Computed values

At the DFT (PBEsol) level, Ti8Al5Ga [Immm] shows a bulk modulus of 124 GPa. According to PET-OMat-S (machine-learned potential), Ir7CoFe4 [Cmmm] (remark: not the ground state) has a transverse speed of sound in a polycrystal of 2.747 km/s and an elastic Debye temperature of 379.8 K. According to DFT (PBEsol), Zn2Au2LaMg [P-3m1] has a density of states within about 0.2 eV of the Fermi level of 0.591 states/eV per atom. At the PBEsol+DMFT level, the (11-20) surface of Co3Pt3Ni [R3m] (4.0 Å film) shows a largest lasting moment of a d shell in the paramagnet of 1.734 μB, a largest instantaneous moment of a d shell of 1.979 μB and a mass enhancement of the quasiparticles of 3.422. According to DFT (PBEsol), the (101) surface of TaPt [P4/mmm] (9.2 Å film) has a work function of 4.93 eV. At the DFT (PBEsol) level, Co3MnHf2 [R-3m] shows a density of states within about 0.4 eV of the Fermi level of 1.121 states/eV per atom, a spin polarisation near the Fermi level of 1.85 % and a largest spin moment on one atom of 1.854 μB. According to r2SCAN meta-GGA, the (110) surface of full-Heusler TiMn2Ge [Fm-3m] (8.2 Å film) (remark: doubtful) has a density of states within about 0.2 eV of the Fermi level of 0.650 states/eV per atom, a spin polarisation near the Fermi level of -12.40 % and a largest spin moment on one atom of 2.958 μB. According to DFT-LDA, FeAl6 [Cmcm] has a density of states within about 0.4 eV of the Fermi level of 0.333 states/eV per atom. According to BEEF-vdW, TiZnNa2SSe3 [Cm] (remark: doubtful) has a hole mass (harmonic mean over directions) of 1.037 m_e. According to MN12-SX, a neutral P antisite on the B site (P_B) (site 5 of 6) in B6N3P2As [P3m1] (48-atom cell) has a density of states within about 0.4 eV of the Fermi level of 0.077 states/eV per atom. According to r2SCAN meta-GGA, substitutional W on the Sn site (W_Sn) in SnTi2 [P6_3/mmc] (1 in 12) has a density of states within about 0.4 eV of the Fermi level of 0.908 states/eV per atom. According to PBEsol+DMFT, the (001) V surface [Pm-3n] (8.9 Å film) has a largest lasting moment of a d shell in the paramagnet of 1.268 μB, a largest instantaneous moment of a d shell of 2.361 μB and a mass enhancement of the quasiparticles of 1.608. According to HSE06 hybrid DFT, a (010) film of La2YRhPd2Sn3 (about 13 Å thick ({10-10} on the underlying hexagonal axes), with Lu for the outermost La) has a computed band gap of 0.00 eV. According to HSE06 hybrid DFT, a 2D sheet of PbGe2Br6 [C2/m] (1 layer) has a computed smallest direct gap of 3.529 eV and a hole mass (harmonic mean over directions) of 1.318 m_e. According to DFT (PBEsol), the (311) surface of Au3Cu [Pm-3m] (4.8 Å film) has a surface energy of 1.25 J/m². At the HISS level, Sr2CN2F2 [P-3m1] shows a computed smallest direct gap of 5.553 eV. According to LDA+U, UO2Cl2 [R-3m] has a hole mass (harmonic mean over directions) of 2.614 m_e. At the HSE06 hybrid DFT level, the (0001) AuPt2Te3 surface [P-3m1] (5.1 Å film) shows an ionization energy of 5.20 eV. According to DFT (PBEsol), C substituting for P in Ta4CoP [P4/mcc] (1 in 4) has a density of states within about 0.4 eV of the Fermi level of 0.768 states/eV per atom. At the DFT-LDA level, the neutral Te self-interstitial (Te_i) in ZnCd3Se2Te2 [Pmm2] (32-atom cell, from the pure elements) (remark: doubtful: it includes the strain energy of another functional's geometry) shows a formation energy of 0.88 eV. According to HSE06 hybrid DFT, In3PdIrTi3 [P-6] has a density of states within about 0.4 eV of the Fermi level of 0.506 states/eV per atom. At the vdW-DF-C09 level, substitutional Au on the Hf site (Au_Hf) in Hf2S [P6_3/mmc] (1 in 16) shows a density of states within about 0.4 eV of the Fermi level of 0.460 states/eV per atom. According to r2SCAN meta-GGA, the (100) SnCuAg surface [I4/mmm] (8.2 Å film) (remark: doubtful: it includes the strain energy of another functional's geometry) has a surface energy of 0.83 J/m². According to HSE06 hybrid DFT, the (010) surface of CaAuBiSe3 [P21/m] (8.1 Å film) has a computed band gap of 1.84 eV. According to SevenNet-l3i5 (machine-learned potential), Sr4CdO5 [C2/m] has a formation energy of -2.39 eV per atom. At the r2SCAN meta-GGA level, a neutral C vacancy (site 3 of 4) in Hf2Zr5C7 [R-3m] (42-atom cell, from the pure elements) shows a formation energy of 1.21 eV. According to SOGGA, neutral interstitial O (O_i) in AlAu2Mn [P6_3/mmc] (32-atom cell, from the pure elements) (remark: doubtful: it includes the strain energy of another functional's geometry) has a formation energy of -2.63 eV. At the HSE06+D3(BJ) level, substitutional As on the Sb site (As_Sb) in CdSrSbBr [R-3m] (1 in 8) shows a computed gap between filled and empty levels of 1.017 eV. According to PET-MAD-S 1.6 (machine-learned potential), V2Cu6S4Te3Se [Cm] has a transverse speed of sound in a polycrystal of 2.130 km/s and an elastic Debye temperature of 251.6 K. According to DFT (PBEsol), substitutional Ag on the Pd site (Ag_Pd) in half-Heusler BiPdDy (1 in 8) has a lattice constant a of 6.675 Å, a mean distance from the doped site to its 8 nearest neighbours of 2.940 Å and a change in volume per atom of 1.241 %. At the DFT (PBEsol) level, the (11-20) O3-CoNaO2 surface [R-3m] (7.2 Å film) shows a magnetic moment of 0.40 μB per atom. According to r2SCAN meta-GGA, the (010) Al6NiFe5 surface [Cmmm] (12.1 Å film) has a density of states within about 0.2 eV of the Fermi level of 0.557 states/eV per atom, a spin polarisation near the Fermi level of -12.45 % and a largest spin moment on one atom of 2.479 μB.